Calculated properties

At the ωB97M-V/SMD//B3LYP-D4 level, Si-Si bond cleavage in SiH2(NH2)-SiH3 by HF in aqueous solution (Si-rich SiN_x cluster model) (plus 3 explicit H2O, etchant conc. 1 M, proceeding associatively) (remark: this method missed its lab check; a structure keeps a stray imaginary mode) shows a TS2 electronic energy referenced to the free reactants (Si-O bond-forming step) of -55.7 kJ mol⁻¹.
According to ωB97M-V/SMD//B3LYP-D4, the aqueous cleavage of the In-N bond of In(OH)2(H2O)-NH2 (a cluster model of InN) by HCl (3 further explicit waters, etchant at 1 mol/L, its parts already together, a path on which the metal first binds the new group) (remark: this method missed its lab check; includes the metal's uptake of water; the metal may hold too few waters) has an Eel(TS2, In–N cleavage) − Eel(separated reactants) of -98.2 kJ mol⁻¹.
According to ωB97M-V/SMD//B3LYP-D4, the aqueous cleavage of the Ge-O bond of Ge(OH)3-OSiH3 (a cluster model of SiGe's oxide) by acid hydrolysis with H3O⁺ (no further explicit waters, etchant at 1 mol/L, associative path) (remark: this method missed its lab check; the vibrations don't confirm a saddle; with so few waters the separated reactants lie too high, so the etchant seems too reactive) has an Eel(TS2, Ge–O cleavage) − Eel(separated reactants) of 1.3 kJ mol⁻¹.
At the ωB97M-V/SMD//B3LYP-D4 level, NH3-mediated Ge–Si bond hydrolysis in Ge(SiH3)2(OH)–SiH3 (SiGe cluster model) in water (plus 3 explicit H2O, etchant conc. 1 M, proceeding associatively) (remark: this method missed its lab check; no saddle was found, so a constrained structure stands in for it) shows an Eel(TS2, Ge–Si cleavage) − Eel(separated reactants) of 58.5 kJ mol⁻¹.
At the ωB97M-V/SMD//B3LYP-D4 level, the aqueous cleavage of the Si-O bond of Si(OH)2-O in the ring Si(OH)2O(SiH2O) (a cluster model of strained SiO2) by HF with HCl (3 further explicit waters, etchant at 1 mol/L, its parts already together, associative path) (remark: this method missed its lab check; no saddle was found, so a constrained structure stands in for it) shows an electronic energy of the second transition state (Si–O bond breaking with hydrogen transfer) with respect to the isolated reactants of -84.3 kJ mol⁻¹.
According to ωB97M-V/SMD//B3LYP-D4, aqueous HF plus HCl cleavage of the Si-O bond at Si(OH)2-O in the strained SiO2 ring model Si(OH)2O(SiH2O)2 (1 M pre-complexed etchant, +3 explicit H2O, associative route) (remark: this method missed its lab check; the vibrations don't confirm a saddle) has an electronic energy of the second saddle point (H transfer) relative to the separated-reactant asymptote of -28.2 kJ mol⁻¹.
According to ωB97M-V/SMD//B3LYP-D4, the aqueous cleavage of the Si-H bond of Si(OH)-H on an edge of a ten-atom cage cut from silicon and capped with H, as on a (100) face (a cluster model of silicon) by water (helped by NH3) (plus 3 explicit H2O, etchant conc. 1 M, proceeding associatively) (remark: this method missed its lab check; no saddle was found, so a constrained structure stands in for it) has an Eel(TS2, Si–H cleavage) − Eel(separated reactants) of 11.2 kJ mol⁻¹.